Simulation summary

Calculations on Sb4Se3Te3 [P-1] with GGA-PBE (remark: doubtful: it includes the strain energy of another functional's geometry) yield a ΔH_f of -0.17 eV per atom.
With RPBE, we obtain for Mg3ZnSn2Si2O12 [R3] (remark: doubtful: it includes the strain energy of another functional's geometry) a ΔE_mix vs. R3 Zn2SnSiO6 and R3 Mg2SnSiO6 of -1.400 meV atom⁻¹.
With optB88-vdW, we obtain for W-site Mo (Mo_W) (next to 5 S and 1 Se) in W3S5Se [Cm] (site fraction 1/9) a calculated largest gap near E_F of 1.026 eV and a calculated occupied-unoccupied gap of 1.026 eV.
With GGA-PBE, we obtain for the neutral Li interstitial (Li_i) in rocksalt MgO (supercell size: 54 atoms) a largest host-atom relaxation distance of 0.238 Å.
Calculations on CrMnTe2(10-10) [P-3m1] (3.5 Å thick layer) with GGA-PBEsol yield a surface energy σ of 0.61 J/m².
Calculations on ZrNbCN [R3m] with MACE-MPA-0 (machine-learned potential) yield a cell volume per atom of 11.8 Å^3/atom.
With GGA-PBEsol, we obtain for a neutral Si antisite on the Sn site (Si_Sn) in GeSi3C3Sn [P3m1] (supercell size: 32 atoms) an average nearest-neighbor outward relaxation at the defect site of -0.139 Å and a largest host-atom relaxation distance of 0.329 Å.
Calculations on Si substituting for Ga in GaSc3N4 [Pmm2] (1 in 4) with DFT-LDA (remark: doubtful: it includes the strain energy of another functional's geometry) yield a substitution energy E_sub of -0.67 eV.
With HSEsol, we obtain for Cu-site Cr (Cr_Cu) in CdCuF4 [I4/mcm] (site fraction 1/4) (remark: doubtful) a calculated largest gap near E_F of 3.074 eV.
With GGA-PBEsol, we obtain for a slab model of the (001) surface of HfC (approximately 12 Å thick, with Zr on the outermost Hf sites) a D(E) averaged from about 0.2 eV below to about 0.2 eV above E_F of 0.157 states/eV per atom.
With DFT-LDA, we obtain for Pb substituting for In (site 2 of 3) in In3Al2As5 [R3m] (1 in 12) (remark: doubtful: it includes the strain energy of another functional's geometry) a substitution energy E_sub of 1.33 eV.
With PBE+D3(BJ), we obtain for ordered W0.75Mo0.25Se2 [Pmm2] a calculated largest gap near E_F of 0.799 eV and a calculated occupied-unoccupied gap of 0.799 eV.
Calculations on NaSnBi2 [P4/mmm] with r²SCAN yield a mass per unit volume of 8.043 g cm⁻³, a ⟨d_NN⟩ of 3.420 Å, an average bond length from Sn to its 12 closest atoms of 3.445 Å and an average bond length from Bi to its 12 closest atoms of 3.445 Å.
Calculations on Al3GaTeSe3 [Cm] with PBE+D3(BJ) yield an average bond length from Al to its 4 closest atoms of 2.499 Å.
With RPBE, we obtain for a neutral Ge antisite on the Te site (Ge_Te) (site 3 of 4) in Sn4GeSeTe4 [Cm] (30-atom supercell, referenced to the pure elements) (remark: doubtful: it includes the strain energy of another functional's geometry) an E_f of 1.05 eV.
With HSE06@PBE, we obtain for Ga2AlSb3(100) [Imm2] (8.8 Å thick layer) a CBM depth below vacuum of 3.68 eV.